First-principles data

V5Fe [Cmmm]
functional: DFT-PBEsol
mean atomic volume: 12.3 Å³/atom

Zr2S3 [C2/m], -2.25% uniaxial deformation along [100]
functional: BLYP
density of states within about 0.2 eV of the Fermi energy: 0.479 states/eV per atom

CsLaCdSe3 [Cmcm]
functional: DFT-PBEsol
remark: without LO-TO splitting
maximum zone-center phonon frequency (no LO-TO splitting): 197 cm^-1

Mg2Cd2ZnTe5 [Imm2]
functional: DFT-PBEsol
mean atomic volume: 32.6 Å³/atom